Simulation summary

We ran r2SCAN+rVV10 on F/Ir(100) with 20.4 F atoms nm⁻² adsorbed on the originally clean surface (periodic surface cell, 1.18 nm² in area) (remark: a rebuilt layer, which a real surface needn't reach; from a provisional projection) and found that its bond-averaged F-Ir ICOHP for added F atoms with Ir coordination number 2 is -2.34 eV and its ICOBI_avg (F–Ir) for added F with 2 F–Ir bonds is 0.26.